Within r²SCANh, Hg1 Mg2 Se3 (Cc, No. 9) is found to have a clamped-ion dielectric permittivity ε(∞) of 5.35, a min ω_opt(Γ) of 30 cm-1 and a wavenumber of the highest vibrational mode at the Brillouin zone center with TO–LO splitting of 324 cm-1.

In experiments on HgSe (F-43m), the formation enthalpy is -43.3 kJ/mol. Within r2SCAN, rock-salt mercury selenide is found to have a formation energy per atom of -0.11 eV/atom.

Ti2SnN (P63/mmc) was studied in r2SCAN, where its shear modulus of elasticity equals 81 GPa and its modulus of elasticity equals 203 GPa.

The (11-21) surface of LaMg2Bi2 (P-3m1) was studied in PBEsol, where its specific surface energy equals 0.49 J m-2.

As1 Gd3 S2 (P-3m1, No. 164) was studied in r²SCAN+rVV10, where its ρ equals 7.42 g cm⁻³, its signed distance to the hull of all other phases (positive above) equals 7 meV atom⁻¹, its cohesive energy per atom equals 5.82 eV/atom and its electronic density of states at the Fermi level N(EF) equals 0.37 per eV per atom.

Within HSE06, with r²SCAN's spin-orbit correction, beta-tellurium trioxide is found to have a calculated photodiode Eg of 3.02 eV.

As2 Ba2 Zn1 (Ibam, No. 72) (start: r²SCAN) was studied in GW (G₀W₀@r²SCAN), where its calculated band gap Eg equals 1.37 eV.

Within r2SCAN, a Pd3 Sr1 Zn2(11-21) slab (P6/mmm, No. 191) is found to have a specific surface energy of 1.19 J m-2.

Within a thermal average over PBEsol's bands (fitted to HSE06's, with spin-orbit coupling), platinum disulfide (PtS2) (R-3m, No. 166) is found to have an electron conductivity effective mass (HSE06) of 0.523 m0.

Mg5RhPb (P4/mmm) was studied in r2SCAN, where its V/N equals 21.1 A^3/atom.

a Ge1 Ta2 V3(11-23) slab (P6_3/mmc, No. 194) was studied in r2SCAN, where its specific surface energy equals 2.75 J m-2.

BeGeP2 (I-42d) was studied in Boltzmann equation in r²SCAN, where its Wigner coherence term as a fraction of the total lattice thermal conductivity at 300 K (r2SCAN, Boltzmann transport) equals 0.41 %, its ratio of κL in the most conductive direction to that in the least conductive at 300 K (Boltzmann transport, r²SCAN) equals 1.05, its lattice contribution to the thermal conductivity along the least conducting axis at 300 K, calculated by solving the BTE with the r²SCAN functional equals 66.47 W/(m K), its mean relative phonon linewidth at 300 K (r2SCAN) equals 0.2 % and its BTE-calculated mean phonon thermal conductivity κph at 300 K using the r²SCAN functional equals 67.61 W/(m K).